Calculated properties

We ran optB86b-vdW on CHf3N2 (Immm) and found that its density of states within about 0.2 eV of the Fermi level is 0.259 states/eV per atom.

When Mo2S6Sn (P-3m1) (on the lattice of Hf2SnS6) is calculated with DFT (LDA), the density of states within about 0.2 eV of the Fermi level is 0.607 states/eV per atom and the largest spin moment on one atom is 0.000 μB.

When Cu2NiPt (P4/mmm) (on the lattice of Cu2NiCo) is calculated with r2SCAN-L (remark: doubtful: the average over energy may be far from the value at the Fermi level itself, and can even change the other way), the density of states within about 0.2 eV of the Fermi level is 0.967 states/eV per atom.

We ran DFT-PBEsol on L12 Pt3Ti (at 12 GPa) and found that its density of states within about 0.2 eV of the Fermi level is 0.417 states/eV per atom and its mean Fermi velocity is 2.703 10⁵ m/s.

We ran DFT (LDA) on Ba2RuAlO6 (Fm-3m) (remark: not the ground state) and found that its density of states within about 0.2 eV of the Fermi level is 0.480 states/eV per atom, its spin polarisation near the Fermi level is 10.42 % and its largest spin moment on one atom is 1.202 μB.

We ran vdW-DF2 on Nb2TaMo (Pmmm) (on the lattice of Nb2WMo) and found that its density of states within about 0.2 eV of the Fermi level is 1.259 states/eV per atom and its mean Fermi velocity is 4.967 10⁵ m/s.

When Ga2PdPt3Y2 (P3m1) is calculated with DFT-HSE06, the density of states within about 0.2 eV of the Fermi level is 0.398 states/eV per atom.

We ran DFT-PBEsol on AgAsMg (P4/nmm) (on the lattice of MgAgSb) and found that its density of states within about 0.2 eV of the Fermi level is 0.118 states/eV per atom.